Simulation summary

| Crystal | System | Theory | Remark | Quadrupole coupling eQVzz/h of ⁶⁷Zn [MHz] | Net spin on the atom (in its Voronoi cell) [electrons] |
|---|---|---|---|---|---|
| O1 Zn1 | S$_\text{O}$ defect, charge +1, spin 1/2, about C1 symmetry, nucleus: Zn with 3 O at 1.95 to 1.96 Å and 1 S at 2.27 Å, 2.27 Å from the atom with the most spin | DD-PBE0 on HSE06 geometries | this charge is never the stable one; not fully relaxed; probably depends on the cell's size; sensitive to the k-mesh | 15.1 | 0.005 |